Calculated properties

Cr diffusion via vacancies in cubic ScAl (space group Pm-3m) (replacing aluminum, with an aluminum-site vacancy as its partner) was studied in r²SCAN, where its QTAIM (Bader) net atomic charge of Cr at the saddle point equals -1.02 e, its local magnetic moment on Cr in the transition state equals 3.48 μB, its relaxation volume ΔV_rel at the transition state equals 9.7 Å³, its nearest chromium-scandium distance at the transition state equals 2.86 Å and its nearest chromium-aluminum distance at the transition state equals 3.12 Å.

An added Cr atom in NiSi (space group Pnma) (having taken the site of one Ni, which it pushed off) was studied in r²SCAN, where its QTAIM atomic charge q(Cr) equals 0.59 e, its local magnetic moment on Cr equals 1.97 μB, its trace of the relaxation volume tensor equals 16.6 Å³, its shortest Cr-Si interatomic distance equals 2.36 Å and its shortest Cr-Ni interatomic distance equals 2.48 Å.

Within r²SCAN, a Cr-on-W substitution in trigonal tungsten hemicarbide (space group P-31m) is found to have a QTAIM atomic charge q(Cr) of 0.97 e, a local magnetic moment on Cr of 2.30 μB, a trace of the relaxation volume tensor of -2.0 Å³ and a shortest Cr-C interatomic distance of 2.04 Å.